Calculated properties

[DFT-LDA] VSe (space group P6_3/mmc) (remark: not the ground state; doubtful: it includes the strain energy of another functional's geometry): formation energy per atom = -0.42 eV/atom
[PET-OMAD-S (machine-learned potential)] PbSiS4 (space group I-4), at 6 GPa: cell volume per atom = 20.6 Å³/atom
[rVV10] ordered WSe0.5Te1.5 (space group P-6m2), P3m1-ordered, unlike-pair fraction 0% (remark: doubtful: the gap is so narrow that the bands may be inverted): hole effective mass (harmonic mean over directions) = 0.606 m_e
[HSE06@PBE] Rb2KInF6 (space group Fm-3m), +3.6% biaxial strain in the (001) plane: calculated smallest direct gap = 7.538 eV